Simulation summary

AgIrO<sub>8</sub>S<sub>2</sub> (C2/m, No. 12) was studied in DFT-r2SCAN, where its hole effective mass along [010] equals 1.2 m_e and its hole mass parallel to the c-axis equals 4.5 m_e.

Within DFT-r2SCAN, B<sub>6</sub>GaO<sub>18</sub>ScSr<sub>6</sub> (R-3, No. 148) is found to have an electron DOS mass m<sub>de</sub> of 26 m_e, an effective density of states in the conduction band at 300 K of 3.2e+21 cm^-3, an energy distance from the lowest conduction band to the next of 0.00 eV, an effective hole mass of 20 m_e, a density of states effective mass of holes of 20 m_e and a valence-band effective DOS at 300 K of 2.2e+21 cm^-3.

AgBiSn<sub>2</sub>S<sub>4</sub> (silver bismuth tin sulfide) (P2/m, No. 10) was studied in DFT-r2SCAN, where its ε″ (interband, 0.5 eV) equals 5.5, its ε″ (interband, 0.75 eV) equals 9.8, its ε″ (interband, 1 eV) equals 14, its ε″ (interband, 1.25 eV) equals 21, its ε″ (interband, 1.5 eV) equals 23 and its ε″ (interband, 2 eV) equals 26.

Within DFT-r2SCAN, La<sub>2</sub>AlGe<sub>2</sub> (lanthanum aluminum germanide) (C2/m, No. 12) is found to have a mean net atomic charge of La from Bader analysis of 1.36 e, a mean net atomic charge of Al from Bader analysis of 0.83 e and a mean net atomic charge of Ge from Bader analysis of -1.77 e.

Within DFT-r2SCAN, the Co-Cu-Ga compound Co<sub>5</sub>CuGa<sub>4</sub> (P4/mmm, No. 123) is found to have a ΔE<sub>f</sub> of -0.09 eV/atom.

BeBr<sub>2</sub>H<sub>2</sub> (C2/c, No. 15) was studied in r2SCAN+rVV10, where its H quadrupolar coupling magnitude equals 0.224 MHz, its H NQR frequency ν<sub>NQR</sub> (highest line) equals 0.168 MHz, its principal component of the electric field gradient at the bromine site equals -27.2 ×10²¹ V/m², its asymmetry parameter of the electric field gradient at Br equals 0.78, its Br quadrupolar coupling magnitude equals 203 MHz and its Br NQR frequency ν<sub>NQR</sub> (highest line) equals 111 MHz.

Ni<sub>3</sub>O<sub>14</sub>P<sub>4</sub>Zn (P2<sub>1</sub>/c, No. 14) was studied in DFT-HSE06, where its max. abs. magnetic moment per Ni atom (within atomic spheres) equals 1.74 μB.

Within r2SCAN+U, AsMnO<sub>4</sub> (P2<sub>1</sub>/c, No. 14) is found to have an electron DOS mass m<sub>de</sub> of 1.1 m_e, an effective density of states in the conduction band at 300 K of 2.9e+19 cm^-3, a splitting between the lowest CB and the next like-spin CB of 0.38 eV, an energy separation to the opposite-spin conduction band minimum of 1.76 eV, an effective hole mass of 4.5 m_e and a density of states effective mass of holes of 3.6 m_e.